DFT results

formula & space group & case & functional & remark & result \\
\hline
orthorhombic HgBe2SSe2 & Cmc21, no. 36 & - & PBEsol & - & calculated smallest direct gap 1.885 eV \\
tetragonal Sn2Co4CuMn & P4/mmm, no. 123 & biaxially strained by +1.5% in the (001) plane, cell otherwise fixed & HSE06 & doubtful: it relaxed to a cell whose proportions differ from the given one's by over 8% & magnetic moment 1.38 μB/atom \\
α-Ta2C & P-3m1 & +3.38% shear strain between [1-100] and [0001] & r2SCAN & doubtful: the k-mesh, or the interpolation on it, may be too coarse & density of states within about 0.2 eV of the Fermi level 0.227 states/eV per atom \\
Ag2CdGeSeTe3 & Aem2 & Cm order with 42% unlike pairs & LDA & doubtful: it includes the strain energy of another functional's geometry & formation energy 0.02 eV/atom \\
tetragonal AlBN2 & P-4m2, no. 115 & - & WC & doubtful & hole mass (harmonic mean over directions) 0.911 m_e \\
Hf2RuGe2 & P4/mbm & - & BEEF-vdW & - & volume 17.3 Å³/atom \\
Cd4MnS4Se & I-4 & spins alternating (110) planes & r2SCAN & - & magnetic moment 0.00 μB/atom \\
trigonal Hf3ScC2Te2 & P3m1, no. 156 & - & r2SCAN & - & density of states within about 0.2 eV of the Fermi level 0.300 states/eV per atom \\